DFT results

Task: estimate the ωB97M(2)//PBE0-D3(BJ) result for the gas-phase reaction IrO2 → Ir + O2 (remark: the same calculation in ωB97M-V missed its lab check on main-group barriers; the saddle lies below the separated products; far from the other functionals).
Answer: one-step enthalpy of activation, 298 K 491.4 kJ/mol

Q: What does r2SCAN give for a nearest-neighbor O_i–O_i pair in α-Al2O3 (in the q = 0 charge state) (remark: such values missed their lab check)?
A: The O 1s core-electron binding energy shift ΔCEBE referenced to defect-free bulk (initial-state model, mean of 2 atoms at a distance of 1.3 Å from the defect centre) is 1.38 eV, the O 1s core-electron binding energy shift ΔCEBE referenced to defect-free bulk (initial-state model, mean of 2 atoms at a distance of 1.6 Å from the defect centre) is 1.42 eV, the O 1s core-electron binding energy shift ΔCEBE referenced to defect-free bulk (initial-state model, mean of 2 atoms at a distance of 2.6 Å from the defect centre) is -0.55 eV, the O 1s core-electron binding energy shift ΔCEBE referenced to defect-free bulk (initial-state model, mean of 2 atoms at a distance of 3.2 Å from the defect centre) is -0.21 eV and the O 1s core-electron binding energy shift ΔCEBE referenced to defect-free bulk (initial-state model, mean of 2 atoms at a distance of 3.8 Å from the defect centre) is -0.28 eV.

Q: What does r2SCAN give for the Cu-B pair (Cu on Al's site and interstitial B) in cubic Al [Fm-3m, cubic] (108-site supercell, pair distance 2.11 Å, no shared host neighbors, B coordinated to 5 Al)?
A: The change in total relaxation volume on association of the two defects is -0.1 Å³, the maximum displacement d_max of the host atoms is 0.12 angstrom, the Bader charge on Cu is -1.02 e, the nearest Cu–Al separation is 2.58 angstrom, the Cu off-site displacement is 0.35 angstrom and the Bader charge on B is -3.12 e.

Q: What does HISS give for Cr on Zr's site in monoclinic ZrO2 [P21/c] (net spin 1 μB at charge +1 and 2 μB at charge 0) (remark: the carrier changes its orbital on the way; the host also self-traps holes; from an extrapolated curve; such barriers missed their lab check, and real ones can be far lower)?
A: The classical hole-capture energy barrier from the crossing of the configuration-coordinate curves, initial charge 0 is 0.02 eV.

Q: What does TASK on r2SCAN geometries give for Zn-substituted GaN (P63mc, Ga-site dopant fraction 6.25%, dopant concentration 2.7×10²¹ cm⁻³) (non-SOC calculation, ordered array of neutral impurities, host at its undoped r2SCAN lattice constants) (remark: not checked against measurements)?
A: The proportion of the CBM wavefunction residing on Zn is 1.3 % and the spin splitting at the bottom of the conduction band (E_minority − E_majority) is 0.014 eV.

Task: estimate the RPBE-D3//r2SCAN+rVV10 result for O2 on Cl-terminated Si0.5Ge0.5(100)-(2×1), with one Cl per dimer atom (molecular adsorption, coverage 0.82 nm⁻²) (remark: not checked against measurements; one random arrangement of the alloy; at best metastable, as a reacted form is lower in r2SCAN+rVV10; a bond of the surface opens).
Answer: adsorption energy (negative if bound) -0.39 eV

Q: What does r2SCAN-D4/SMD//B3LYP-D4 give for the H3PO4-facilitated splitting of the Si–N linkage of Si(NH2)F2-NHSiH3 (a molecular model of silicon nitride) by water in aqueous media (3 additional explicit H₂O, etchant at 1 mol L⁻¹, associative reaction path) (remark: this method missed its lab check)?
A: The G_rel of the reactant complex (RC) at 25 °C, with the infinitely separated reactants set to zero is 22.2 kJ/mol, the Gibbs free energy of the first transition state (Si-O bond formation) relative to the separated reactants at 25 °C is 40.2 kJ/mol, the Gibbs free energy at 25 °C of adduct intermediate Int1 referenced to the infinitely separated reactants is -21.0 kJ/mol, the Gibbs energy at 25 °C of the second transition state, where the silicon–oxygen bond forms, referenced to infinitely separated reactants is 0.7 kJ/mol, the Gibbs free energy change from the separated reactants to the second intermediate, an adduct, at 25 °C is -21.1 kJ/mol and the G_rel of the 3rd TS (2 H transfers, T = 25 °C, separated reactants as reference) is -15.1 kJ/mol.

Q: What does HSE06 on r2SCAN geometries give for an In atom (bonded to 6 O; 2.30 Å from the defect) at an O vacancy holding one H (charge +1; as H on metal; the missing O was bonded to 3 In and 1 Zn; nearest metals In at 2.0 Å, In at 2.3 Å, In at 2.5 Å, Zn at 2.6 Å and Zn at 2.6 Å) in indium zinc oxide (amorphous, 1 In per 1 Zn) (remark: such values missed their lab check, which had only other elements; a learned potential made the glass; the sign means little, as η is near 1)?
A: The QCC C_Q for In-115 is 159 MHz.

Task: estimate the PBEsol result for tetragonal (P42/nmc) Hf0.5Zr0.5O2 with Si on 3.12% of the cation sites and uncompensated vacancies on 1.56% of the O sites (stress-free, one quasi-random Zr16Hf15SiO63 cell) (remark: not checked against measurements).
Answer: calculated bandgap (counting any defect levels) 1.23 eV

Task: estimate the B2GP-PLYP-D3(BJ)//ωB97X-D3(BJ) result for the gas-phase dissociative ionization e⁻ + C2HF5 → CF3CHF⁺ + F + 2 e⁻ (parent molecule: pentafluoroethane) (remark: this method's mean absolute error is over its lab check's limit).
Answer: thermochemical threshold Eth(0 K) 14.58 eV

Task: estimate the r2SCAN ΔSCF result for a nearest-neighbor C_Si–Mg_Si pair in beta-Si3N4 [P6_3/m, hexagonal] (charge 0, atom: Mg with 4 N at 1.93 to 2.07 Å, part of the defect) (remark: such values missed their lab check, which had only other elements; the frozen core may make Mg's shifts 10 to 20% too large).
Answer: Mg 2p core-level shift with respect to Mg_Si in the -2 charge state 1.93 eV, Mg 2p initial-state CLS vs. Mg_Si (q = -2) 1.89 eV and final-state screening term in ΔEB(Mg 2p) relative to Mg_Si(q = -2) 0.04 eV

Task: estimate the r2SCAN result for Fe on Al's site at the intrinsic stacking fault on (111) in cubic Al1 P1 [F-43m, cubic] (in the q = 0 charge state).
Answer: m_Fe at the fault-plane nearest site 3.69 μ_B and magnetic moment of Fe far from the fault 3.68 μ_B